Simulation summary

* KAs4O6At (P6/mmm): r2SCAN+rVV10 shifted to the HSE06 gap direct optical absorption onset E_onset at 1 μm⁻¹ 3.75 eV, theoretical energy difference ΔE (absorption onset minus band gap) 0.45 eV, direct optical absorption onset E_onset at 10 μm⁻¹ 3.80 eV, direct-transition absorption coefficient α(589 nm) 0.00 per μm, ideal solar conversion efficiency of a 0.5 micron thick PV cell without phonon-assisted absorption 0.3 %
* Ra2YCu2CoO7 (Pmmm): r2SCAN+U shifted to the HSE06 gap index of refraction for a-polarized light (589 nm) 3.10, refractive index n along [010] at λ = 589 nm 3.45, refractive index at 589 nm for light polarized along c 2.51
* ScPt6Zn5 (Cmmm): r²SCAN nearest-neighbour Pt–Zn distance 2.65 Å, nearest-neighbour Sc–Pt distance 2.73 Å
* ordered Rb0.5Na1.5AgBi (Pm): r2SCAN+rVV10 electron DOS mass mde 0.18 mₑ, effective density of states for electrons at T = 300 K 2e+18 cm^-3, energy distance from the lowest conduction band to the next 0.67 eV, valence-band hole effective mass 0.61 mₑ, DOS effective mass m*_DOS (holes) 1.1 mₑ, effective density of states at the valence band edge at 300 K 2.9e+19 cm^-3
* C17H17BrO5 (P21): r2SCAN+rVV10 per-atom electron population of the occupied Br(4p) states 5.0, centroid of the occupied Br 4p PDOS (E_VBM = 0) -2.18 eV
* ordered Ba0.5Sr1.5Ir (C2/m): r2SCAN+rVV10 G-modulus 10.4 GPa, Young's modulus 27.2 GPa, Poisson's coefficient ν 0.31, theoretical density 5.67 g cm⁻³, inverse volume compressibility 21.2 GPa, universal elastic anisotropy index 5.9
* Sc3AuN (C2/c): r²SCAN absorptive part ε2 of the interband dielectric function averaged from 800 to 2500 nm 15
* KCeGeSe4 (P21): r2SCAN+rVV10 mean atoms-in-molecules (AIM) charge on K 0.84 e, mean atoms-in-molecules (AIM) charge on Ce 1.83 e, mean atoms-in-molecules (AIM) charge on Ge 1.00 e, mean atoms-in-molecules (AIM) charge on Se -0.92 e
* lutetium manganese silicide LuMn2Si2 (I4/mmm): r²SCAN ε1 at 633 nm 3.2, imaginary dielectric function ε2(633 nm) 18
* La2ZnBi4 (P-4m2): r2SCAN+rVV10 imaginary part of the interband dielectric function at 0.5 eV 39, imaginary part of the interband dielectric function at 0.75 eV 18, imaginary part of the interband dielectric function at 1 eV 10, imaginary part of the interband dielectric function at 1.25 eV 9.1, imaginary part of the interband dielectric function at 1.5 eV 10, imaginary part of the interband dielectric function at 2 eV 16
* CaGa2Sb2 (R-3m): r2SCAN+rVV10 interband transition threshold 0.88 eV, percentage of solar radiation absorbed by an opaque slab 58 %, T_lum (film thickness 10 nm) 25 %, energy width ΔE of the hyperbolic window 0.00 eV, absorptive part ε2 of the interband dielectric function averaged from 800 to 2500 nm 1.8
* B2 NaCl: HSE06 theoretical energy gap 5.4 eV [measured: NaCl (Fm-3m): band gap = 9.1 eV]
* C15H18N4O3 (P21): r2SCAN + SOC VB spin splitting 0.00 meV, conduction-band spin splitting 0.00 meV
* La4SnSeS2 (P2/m): r2SCAN+rVV10 ρ × λ (worst axis) 36.8 ×10⁻¹⁶ Ω m²
* C17H11NO (P-1): r2SCAN+rVV10 shifted to the HSE06 gap theoretical energy difference ΔE (absorption onset minus band gap) 0.05 eV, direct optical absorption onset E_onset at 10 μm⁻¹ 2.99 eV, direct-transition absorption coefficient α(589 nm) 0.00 per μm, ideal solar conversion efficiency of a 0.5 micron thick PV cell without phonon-assisted absorption 5.5 %
* Gd2Ge2O7 (C2/m): r²SCAN logarithmic derivative of the magnetic moment with respect to volume 0.01, inverse volume compressibility 118 GPa